Compound; Symmetry; Method; a [Å]; Length of lattice vector b [Å]; Unit cell dimension c [Å]
IrRu₇Si₈; Fmmm; r²SCAN; 5.843; 8.257; 16.55